DFT results

[r2SCAN+rVV10] Fd-3m LiGa(111) on P-3m1 BaMg2Bi2(0001): shortest distance across = 2.72 Å, interface dipole = -0.32 eV
[r2SCAN+rVV10] Fd-3m LaMg2(111) on R-3m B6O(0001): shortest distance across = 2.32 Å, interface dipole = -1.49 eV
[r2SCAN+rVV10] TiSi₂ (010) (Cmcm) on top of ScNbO₄ (010): shortest distance across = 1.99 Å, interface dipole = 0.69 eV
[r2SCAN+rVV10] TiSi₂ (001) (Cmcm) on top of InGaZnO₄ (112̄0): shortest distance across = 1.71 Å, interface dipole = 0.56 eV
[r2SCAN+rVV10] Be (0001) on top of HfPdSn (110): shortest distance across = 2.34 Å, interface dipole = 1.25 eV
[r2SCAN+rVV10] GdAlO₃ (001) on top of trigonal SiO₂ (101̄0): shortest distance across = 1.61 Å
[r2SCAN+rVV10] Pm-3n Cr3Si(100) on Ia-3 Lu2O3(100): shortest distance across = 1.87 Å, interface dipole = 2.28 eV
[r2SCAN+rVV10] ZrSi (010) on top of Na₃PaF₈ (001): shortest distance across = 3.19 Å, interface dipole = 0.90 eV